{"formula": "cubic perovskite strontium metasilicate", "case": "iridium atom occupying a silicon lattice site, substituted fraction x = 1/8", "xc": "DFT (PBEsol)", "calculated largest energy gap near the Fermi level [eV]": 2.265, "calculated E_gap (HOMO-LUMO) [eV]": 0.000}